Calculated properties

SevenNet-l3i5 (machine-learned potential) predicts that KLuTe2 (space group R-3m) has a bulk modulus B of 28 GPa.
MACE-MPA-0+D3(BJ) (machine-learned potential) predicts that CsOsF6 (space group R-3m) has a bulk modulus B of 13 GPa.
PET-OMAD-S (machine-learned potential) predicts that Al4BAs5 (space group R3m, no. 160) has a bulk modulus B of 75 GPa.
DFT-PBEsol gives CrCo2 (space group P63/mmc) a bulk modulus B of 279 GPa.
MACE-MPA-0 (machine-learned potential) predicts that the Ni-Ru compound NiRu3 (space group C2/m, no. 12) has a bulk modulus B of 273 GPa.
DFT-PBEsol predicts that the Mg-Y-In compound Mg2Y3In (space group P-3m1, no. 164) has a bulk modulus B of 52 GPa.
SG4 gives the K-Li-Bi compound KLi5Bi2 (space group P3m1, no. 156) a bulk modulus B of 18 GPa.
PET-OMAD-S (machine-learned potential) predicts that MgScGaS4 (space group Imma) has a bulk modulus B of 80 GPa.
DFT-PBEsol gives ZrZn5 (space group Cmmm) a bulk modulus B of 104 GPa.
HSEsol gives Ta3W2Cu (space group P4/mmm) a bulk modulus B of 232 GPa.
DFT-PBEsol predicts that PbZn3TeSe3 (space group Pm, no. 6) has a bulk modulus B of 42 GPa.
DFT-HSE06 gives V2Ir3Ga (space group P4/mmm) a bulk modulus B of 287 GPa.
DFT-PBEsol predicts that the Hf-Mo-W-Pd compound Hf6Mo2WPd3 (space group Cmmm, no. 65) (remark: doubtful: it relaxed to a cell whose proportions differ from the given one's by over 8%) has a bulk modulus B of 171 GPa.
DFT-PBEsol gives inverse perovskite Sr3SnO a bulk modulus B of 49 GPa.
DFT-PBEsol gives the lithium lanthanum aluminum oxide Li2LaAlO4 (space group I-42m, no. 121) a bulk modulus B of 122 GPa.
PET-OMAD-S (machine-learned potential) predicts that LiCNS (space group R3m, no. 160) has a bulk modulus B of 16 GPa.
DFT-PBEsol predicts that the barium palladium selenide Ba2PdSe (space group R-3m, no. 166) has a bulk modulus B of 36 GPa.
DFT-PBEsol predicts that Al2GaPO7 (space group Cm) has a bulk modulus B of 172 GPa.
DFT-PBEsol gives In4GaPAs4 (space group Imm2, no. 44) a bulk modulus B of 60 GPa.
DFT-PBEsol gives the strontium copper silicide Sr2CuSi (space group Amm2, no. 38) a bulk modulus B of 38 GPa.
MACE-MPA-0 (machine-learned potential) gives Cd3PbS4 (space group Pm-3m) a bulk modulus B of 62 GPa.
N12 predicts that the calcium aluminum vanadium oxide Ca2AlVO6 (space group Fm-3m, no. 225) has a bulk modulus B of 194 GPa.
HISS predicts that the vanadium rhodium silicide V6RhSi (space group Pm-3, no. 200) has a bulk modulus B of 243 GPa.
PET-OMat-S (machine-learned potential) gives the iron nickel nitride Fe7NiN2 (space group I4/mmm, no. 139) a bulk modulus B of 152 GPa.
HSE12 gives Ba4SbAs (space group P4/mmm, no. 123) a bulk modulus B of 27 GPa.
DFT-PBEsol gives the Mo-Ru-Ni compound MoRu2Ni (space group P4/mmm, no. 123) a bulk modulus B of 304 GPa.
DFT (LDA) gives the magnesium cadmium zinc oxide Mg2CdZnO4 (space group R-3m, no. 166) a bulk modulus B of 179 GPa.
PET-OMAD-S (machine-learned potential) predicts that Sn3GeSi2 (space group Imm2, no. 44) has a bulk modulus B of 55 GPa.
PET-OMat-S (machine-learned potential) predicts that CuGaSeS (space group Cc) has a bulk modulus B of 67 GPa.
DFT-PBEsol predicts that Ag2Co5 (space group I4/mmm) has a bulk modulus B of 180 GPa.
B3LYP gives Ta4Rh4Ga2BiSb (space group I-4, no. 82) a bulk modulus B of 163 GPa.
DFT-PBEsol predicts that PdAuAgCu (space group I-4m2) has a bulk modulus B of 165 GPa.